Computed values

Within DD-RSH-CAM, Ru substituting for Mo (RuMo) in 2H-MoS₂ is found to have a classical barrier to nonradiative capture (electron capture at charge +1) of 0.94 eV.